First-principles data

[r2SCAN meta-GGA] wurtzite ZnO, Al–Sn defect pair (Al_Zn–Sn_Zn), charge +1, Cs symmetry, local vibrational mode: the 7th highest of 7, in a phonon gap (remark: the structure may be metastable in r2SCAN): fractional contribution to the mode kinetic energy from an O atom in the neighbourhood of the defect = 0.03, tilt of the defect Al atom's oscillation direction away from the c-axis = 21 °
[ωB97X-D3(BJ)] gas-phase insertion Al(CH3CH(CH3)O)(CH3)2 + GeH2 → Al(CH3CH(CH3)O)(GeH2CH3)(CH3): first reactant's reacting Al–C bond length = 1.95 Å, Mayer bond index for the Al-C bond that reacts in the first reactant = 1.08, Hirshfeld atomic charge on aluminum in reactant 1 = 0.61 e
[PBEsol on r2SCAN geometries] amorphous Al₃O₃N with one added Ti atom, mean over cells' lowest sites (remark: not checked against measurements; a learned potential made the glass; charge or spin leaves the guest in some cells): (+/0) charge transition level above the VBM = 2.80 eV
[r2SCAN on PBEsol geometries] Mo (Im3̄m, no. 229), random distribution of Ti on the Mo sublattice, 6.0 per 100 lattice sites: DOS at E_F = 0.50 states/(eV atom)
[r2SCAN+rVV10] trimethylsilylated amorphous SiO₂ (2.1 OSi(CH3)3 nm⁻², 2.1 OH nm⁻²), etch step (*O)3Si(OSi(CH3)3) + H2O(g) → (*O)3Si(OH) + Si(CH3)3(OH)(g) (H2O replacing OSi(CH3)3), at the Si that starts bonded to O at 1.59, O at 1.61, O at 1.65 and O at 1.65 Å, whose 1.59 Å bond breaks, 1.45 nm² cell (remark: one patch of a glass that a learned potential made; one site of one small amorphous model; charges from the smooth valence density): q_Bader(reacting Si) at the TS = 3.24 e, q_Bader(reacting H) at the TS = 0.66 e
[transition-state theory on HSE06-D3(BJ)//r2SCAN+rVV10] (0001) surface of fluorinated α-Al₂O₃, 10.2 F atoms/nm², ligand transfer F* + HCOOH → HCOO* + HF, which hands HCOO to a top Al atom (originally bonded to 2 O and 2 F), 1.37 nm² cell (remark: r2SCAN+rVV10 missed its lab check on barriers; a lower path may exist; the starting site has a lower form): log10 of the first-order rate constant in s⁻¹ for reaction of the adsorbed reactant at 150 °C = -1.1, log10 of the first-order rate constant in s⁻¹ for reaction of the adsorbed reactant at 250 °C = 1.7, log10 of the first-order rate constant in s⁻¹ for reaction of the adsorbed reactant at 350 °C = 3.5
[TASK on r2SCAN geometries] cerium-doped Zn₂SnO₄ (P₄₁₂₂) with Ce substituting on 3.12% of Zn sites (7.7×10²⁰ cm⁻³), periodic array of neutral dopants, site beside 4 O, at the undoped r2SCAN lattice, no spin-orbit coupling (remark: the same calculation in HSE06 missed its lab check; the relaxation didn't fully converge): calculated doping-induced band gap change between the host-like band edges = 0.052 eV
[DD-PBE0 on HSE06 geometries] wurtzite GaN, B–F defect pair (B_Ga–Fᵢ), charge 0, spin 1/2, about Cs symmetry, nucleus: B with 1 F at 1.38 Å and 3 N at 1.62 to 1.63 Å, part of the defect, 3.38 Å from the atom with the most spin: isotropic ¹¹B hyperfine coupling constant = 8.57 MHz, A_dip(¹¹B) (A∥ = A_iso + 2A_dip) = 2.64 MHz, nuclear quadrupole coupling constant of ¹¹B = 0.73 MHz, atomic spin population (Voronoi partitioning) = 0.012 electrons
[RPBE + harmonic transition-state theory on rescaled r2SCAN geometries and vibrations] Nb₂N (P3̄1m, no. 162), O hopping between interstitial positions, in the fastest direction, within the (001) plane, under 1 bar each of H2O and H2, as if the solution stayed dilute and no compound formed (remark: not checked against measurements): base-10 logarithm of the permeability in atoms per meter per second at 100 °C = -5.6, base-10 logarithm of the permeability in atoms per meter per second at 400 °C = 5.9, base-10 logarithm of the permeability in atoms per meter per second at 800 °C = 11.3
[PBEsol ΔSCF on r2SCAN+rVV10 geometries] bare, unpassivated (1̄11) surface of the monoclinic polymorph of ZrO₂, N atom (bonded to N and C, and to Zr of the surface) of intact adsorbed benzotriazole, coverage 0.75 per nm² (remark: its lab check passed, but had no case like this; less sure, as electrons probably drifted into a level that the hole pulls down): E_B(N 1s) (adsorbate-free surface E_vac = 0, calibrated to one experimental line) = 405.87 eV
[r2SCAN meta-GGA] a-Ga-Zn-O (cation ratio Ga:Zn = 1:2), Ga atom (bonded to 4 O at 1.83 to 1.88 Å), defect-free, quenched sample 5 (remark: such values missed their lab check; a learned potential made the glass): ⁷¹Ga quadrupole coupling constant (C_Q) = 15.3 MHz, η (EFG) = 0.68
[LAK ΔSCF on r2SCAN geometries] a-InGaZnO (In:Ga:Zn = 10:1:1), nearest metal to an H on metal at an O vacancy holding one H (charge -1; with two electrons trapped on metals) (remark: not checked against measurements; a learned potential made the glass; without the cell's charged background, about 0.2 eV higher per unit of positive charge; most sites may ionize in a larger cell; some sites aren't minima in HSE06; some sites include a lasting rearrangement of the glass; most sites are probably less stable than at charge +1): average In 3d chemical shift at 17 indium sites from the mean indium binding energy in the defect-free film = 0.01 eV, In 3d binding energy minus its mean value in the defect-free film (minimum over 17 In sites) = -0.40 eV, In 3d core-level binding energy shift relative to the In average in the defect-free film (maximum over 17 sites where the atom is In) = 0.38 eV, In 3d core-level binding energy shift relative to the In average in the defect-free film, averaged over the 11 sites bonded to 4 O and 1 H = 0.08 eV, In 3d core-level binding energy shift relative to the In average in the defect-free film, averaged over the 6 sites bonded to 5 O and 1 H = -0.10 eV
[RPBE] boundary diffusion of Ir in hcp Ru along the (112̄1)[11̄00] symmetric tilt boundary (remark: the same calculation in r2SCAN missed its lab check): E_a along [11̄00], with any defect formation energy included = 3.12 eV, E_a along [112̄6̄], with any defect formation energy included = 3.14 eV, activation energy difference relative to bulk diffusion, along the easiest direction = -1.90 eV, lowest grain-boundary diffusion activation energy relative to bulk, including the segregation energy = -1.90 eV
[rev-vdW-DF2] reaction Pt(CH3)3(Cp)* + H* → Pt(CH3)3* + CpH* on Si-terminated PtSi(011) (axes b < a < c) precovered with 2.5 H per nm², 1.58 nm² cell (remark: this method missed its lab check on clean surfaces' barriers; the path may rise further; only an estimate, as no saddle converged): E_a relative to separately adsorbed reactants = 1.20 eV
[r2SCAN meta-GGA] InP (F4̄3m, no. 216), ordered alloy formed by replacing 1 out of every 8 P atoms with Sb, neutral In8P7Sb cell of symmetry F-43m, in shear on (111) along [11-2], other stresses relaxed: relative volume change at 21% shear strain = -1.4 %, relative volume change at 24.5% shear strain = -2.0 %, relative volume change at 28% shear strain = -2.7 %, relative volume change at 29.8% shear strain = -3.1 %, relative volume change at 31.5% shear strain = -3.6 %, relative volume change at 33.2% shear strain = -4.3 %
[PBE0-D3(BJ) on r2SCAN+rVV10 geometries] organosilicate glass (SiCOH) with CH3/Si = 1 (Si₂₂C₂₂O₃₃H₆₆ model), reaction Si-O + H2S → Si-SH + H-O of one molecule with one Si-O bond, at one 1.62 Å bond picked as typical, with the attacked Si bonded to 3 O and 1 C, and the leaving O to 2 Si at an angle of 148° to the bond (remark: barely checked against measurements; the glass is a bond-switching model; probably about 0.2 eV too low, to judge by coupled cluster on molecules): relative TS energy ΔE_TS (w.r.t. the gas-phase reactant and guest-free glass) = 1.66 eV, barrier to reaction from the molecule's energetically most favourable state beside the bond = 2.11 eV
[RPBE at r2SCAN's lattice] ZB GaAs, C–Ga defect pair (C_As–Ga_As), charge -1, Cs symmetry (remark: the structure may be metastable in r2SCAN; may depend on the cell's size and k-points): interatomic distance d_C–Ga from the defect C, averaged over 4 adjacent Ga atoms = 2.037 Å
[r2SCAN meta-GGA] a-InGaZnO (In:Ga:Zn = 1:2:1), O atom (bonded to 1 In and 3 Zn; 3.35 Å from the defect) at interstitial H (charge -1; as a hydroxyl; nearest metals Zn at 2.3 Å, Ga at 2.6 Å, In at 2.7 Å, In at 2.7 Å and In at 2.8 Å) (remark: such values missed their lab check; a learned potential made the glass; metals trap two of the electrons, and in HSE06 such forms are almost never as stable as charge +1; includes a lasting rearrangement of the glass): oxygen-17 quadrupolar coupling C_Q = -1.89 MHz, η (EFG) = 0.63
[rev-vdW-DF2] reaction Sc(N(CH3)2)3* → Sc(N(CH3)2)2* + N(CH3)2* on Al/Sc-terminated Al3Sc(111) precovered with 10.3 Sc per nm², 2.03 nm² cell (remark: this method missed its lab check on clean surfaces' barriers): E_a from the adsorbed reactant = 0.65 eV, apparent activation energy relative to the gas-phase reactant = -3.89 eV, ΔE_a,app (covered − clean), with gas-phase reference states = -1.88 eV
[r2SCAN meta-GGA] amorphous In-Ga-Zn oxide (In:Ga:Zn = 3:1:1), O atom (bonded to 4 In; 3.21 Å from the defect) at an O vacancy (charge 0; the missing O was bonded to 4 In; nearest metals In at 1.9 Å, In at 2.3 Å, In at 2.6 Å, In at 2.6 Å and In at 2.8 Å) (remark: not checked against measurements; a learned potential made the glass; it may ionize in a larger cell; with the core hole its sign may differ): O 1s XPS binding energy shift (initial-state approximation) referenced to the mean of all O sites in the defect-free film = -0.13 eV, O 1s binding energy shift in the initial-state approximation, relative to the same atom without the defect = -0.09 eV
[LAK ΔSCF on r2SCAN geometries] a-InGaZnO (In:Ga:Zn = 2:3:1), Ga atom (with a share of the trapped electrons; neighbours O at 1.87, 1.89 and 1.90 Å; nearest metal Ga at 2.60 Å; 1.55 Å from the defect) at an O vacancy with one H 2.1 Å away (charge -1; as H on metal; the missing O was bonded to 1 In and 2 Ga; the metals nearest to the vacant site are Ga at 1.6 Å, Ga at 1.6 Å, In at 2.3 Å, Ga at 3.5 Å and Ga at 3.8 Å) (remark: not checked against measurements; a learned potential made the glass; metals trap two of the electrons, and in HSE06 such forms are almost never as stable as charge +1; without the cell's charged background, about 0.2 eV higher per unit of positive charge): gallium 2p core-level binding energy minus its mean value in the film without defects = -0.46 eV
[one-shot HSE06 on r2SCAN+rVV10 orbitals and geometries] substrate-free Hf₀.₅Zr₀.₅O₂ film with a thickness of 6 cation layers, cut parallel to the (100) plane of the polar Pca21 crystal, polar axis c, Hf and Zr in alternate planes, 1×2 cell, bare, doped with 1 Ce for Hf per 51 Å² cell, dopants in the outermost cation layer at the face with the lower vacuum level before doping (remark: not checked against measurements; the doped film is only metastable; includes a lasting rearrangement of the host): doping energy per Ce atom, fluorite CeO₂ source and m-HfO₂ sink = -0.390 eV per Ce
[HSE06 on r2SCAN geometries] a-In-Zn-O (cation ratio In:Zn = 5:1), O atom (bonded to 1 In and 3 Zn; 3.27 Å from the defect) at an O vacancy (charge 0; the missing O was bonded to 3 In and 1 Zn; nearest metals In at 2.0 Å, In at 2.2 Å, In at 2.5 Å, Zn at 3.3 Å and In at 3.5 Å) (remark: such values missed their lab check; a learned potential made the glass; it may ionize in a larger cell): oxygen-17 quadrupolar coupling C_Q = 2.99 MHz
[HSE06 hybrid DFT] monoclinic HfO2 (P21/c), Nb on Hf's site next to Y on Hf's site, charge +1, spin 1/2, about C1 symmetry, nucleus: Nb with 7 O at 1.88 to 2.24 Å, part of the defect, 3.71 Å from the atom with the most spin (remark: not checked against measurements; the sign means little, as η is near 1): C_Q(⁹³Nb) = -67.6 MHz, quadrupole asymmetry parameter = 0.99